First-principles data

At the r2SCAN+rVV10 level, the reaction Hf(NMe2)4 → Hf(NMe2)3* + NMe2* (Hf(NMe2)4 = tetrakis(dimethylamido)hafnium) at a full inhibitor layer of 3-hexyne (bound by hexyne → C6H9* + ½ H2; 2.7 per nm²), less one molecule per cell, on bare Cu(111) slab (supercell area of 1.48 nm²) (remark: an unconfirmed saddle; the inhibitors move aside, over an unknown barrier) shows a dTS(Hf–N), reacting atoms of 3.44 Å, a dTS(Hf–Cu), reacting atoms of 3.08 Å and a dTS(N–Cu), reacting atoms of 1.90 Å.
At the r2SCAN+rVV10 level, the reaction Hf(NMe2)4 → Hf(NMe2)3* + NMe2* (Hf(NMe2)4 = tetrakis(dimethylamido)hafnium) at a full inhibitor layer of (dimethylamino)trimethylsilane (bound by SiMe3(NMe2) → SiC5H14N* + ½ H2; 2.0 per nm²) on bare W(110) slab (supercell area of 1.48 nm²) (remark: an unconfirmed saddle; other bonds change too; the inhibitors move aside, over an unknown barrier) shows a dTS(Hf–N), reacting atoms of 2.78 Å and a dTS(N–W), reacting atoms of 2.29 Å.
According to r2SCAN+rVV10, the reaction [C3H8N]* + HfCp(NMe2)3 → NMe2* + [C3H8N]Hf(C5H5)(NMe2)2* (HfCp(NMe2)3 = (cyclopentadienyl)tris(dimethylamido)hafnium) at a full inhibitor layer of trimethylamine (bound by NMe3 → C3H8N* + ½ H2; 3.2 per nm²), less one molecule per cell, on bare Ru(0001) slab (supercell area of 1.57 nm²) (remark: an unconfirmed saddle) has a shorter of the two reacting Hf-N distances at the TS of 2.43 Å, a reacting Hf-N distance at the transition state (longer of two) of 2.54 Å and a dTS(N–Ru), reacting atoms of 2.88 Å.